First-principles data

| Compound | Symmetry | Case | Functional | Remark | Formation energy from the elements [eV/atom] | measured |
|---|---|---|---|---|---|---|
| ZrHf$_3$O$_8$ | P1 | - | GGA-PBEsol | - | -3.7 | - |
| VTaO$_5$ | Pmc2$_1$ | - | LAK | doubtful: it includes the strain energy of another functional's geometry | -2.8 | - |
| AuCu3-type YIn3 | Pm-3m | - | SCAN | doubtful: it includes the strain energy of another functional's geometry | -0.6 | - |
| Sn$_4$GeSi$_7$ | Cm | - | DFT-LDA | - | 0.2 | - |
| rhombohedral SSc$_{2}$SeTe | #160 | - | DFT-LDA | - | -1.7 | - |
| Ge2Ga2S5 | P-3m1 | - | PET-OMat-S (machine-learned potential) | doubtful: it includes the strain energy of another functional's geometry | -0.4 | - |
| PbHg2SeTe2 | Imm2 | - | GGA-PBEsol | - | -0.1 | - |
| CdHgTe2 | R3m | - | DFT-LDA | doubtful: it includes the strain energy of another functional's geometry | -0.2 | - |
| Ga$_2$GeSiO$_7$ | Cm | - | GGA-PBE | doubtful: it includes the strain energy of another functional's geometry | -1.9 | - |
| CoZnO2 | P3m1 | P3m1 order with 33% unlike pairs | GGA-PBEsol | - | -1.0 | - |
| IrO$_2$ | Pa$\bar{3}$ | - | GGA-PBE | - | -0.7 | IrO2 (P42/mnm): formation enthalpy -241.5 kJ/mol (298 K) |
| Mo$_2$WTaAs$_4$ | P$\bar{6}$m2 | - | GGA-PBEsol | - | 0.5 | - |
| cubic K$_{3}$RbNa$_{4}$Te$_{4}$ | P-43m, #215 | - | PET-OMat-S (machine-learned potential) | - | -0.9 | - |
| AlBP$_2$ | C2/m | - | rev-vdW-DF2 | - | -0.1 | - |
| CdZn$_4$MgS$_6$ | C2 | - | GGA-PBEsol | - | -0.9 | - |
| Ru5Pt | P-6m2 | - | MACE-MPA-0 (machine-learned potential) | - | 0.0 | - |
| CdI2-type ZrSe$_2$ | - | - | r²SCAN+D3(BJ) | - | -1.6 | - |
| FePSe$_3$ | R$\bar{3}$ | - | r²SCAN+rVV10 | - | -0.2 | - |
| InGa2As3 | Cm | - | PET-MAD-S 1.6+D3(BJ) (machine-learned potential) | - | -0.4 | - |
| BaHfInSn2 | Cmmm | - | GGA-PBEsol | doubtful: it includes the strain energy of another functional's geometry | -0.3 | - |
| Ga$_2$SeS | - | atomically thin sheet | PET-OMat-S+D3(BJ) (machine-learned potential) | - | -0.6 | - |
| CdRb$_2$F$_2$Cl$_2$ | P4/mmm | - | DFT-LDA | doubtful: it includes the strain energy of another functional's geometry | -2.2 | - |
| AuFeV$_2$ | P4/mmm | - | PET-OMat-S (machine-learned potential) | - | 0.0 | - |
| BiSb | P2/m | - | MS2 | - | 0.0 | - |